Calculated properties

Task: estimate the hybrid DFT (HSE06) result for monoclinic HZO (P2₁).
Answer: ΔH_f -3.60 eV/atom

Q: What does DFT (PBE) give for orthorhombic Ba(OH)₂·H₂O (Pmc2₁)?
A: The volume per atom is 11.1 A^3/atom.